DFT results

With DFT (r2SCAN), we obtain for a neutral W vacancy in Ta5W (Cmmm) (24-atom cell) an average outward displacement of the defect's nearest neighbors of -0.100 Å and a maximum host-atom displacement Δr_max of 0.134 Å.
With DFT (r2SCAN), we obtain for an Y atom occupying a Zr lattice site in tetragonal In5IrZr (P4/mmm) (1 in every 4 substituted) a lattice constant a of 4.589 Å, a unit-cell edge length c of 7.341 Å, an average of the 14 shortest interatomic distances from the doping site of 3.273 Å and a ΔV/V (per-atom volumes) of 1.180 %.
Calculations on hexagonal GaTi3Zr3Sb2 (P-62m) with SevenNet-0 (machine-learned potential) yield an elastic constant C44 of 25.71 GPa and a Poisson's ratio from the Hill-averaged bulk and shear moduli of 0.397.
With WC, we obtain for a K atom occupying a Ba lattice site in cubic SrBa4B3N6 (Im-3m) (1 in every 8 substituted) a density of states within about 0.4 eV of the Fermi energy of 0.363 states/eV per atom.